DFT results

1. Pd3Ni4 in R-3m, no spin: PBE energy with respect to the ferromagnetically initialized state 64.56 meV per Ni atom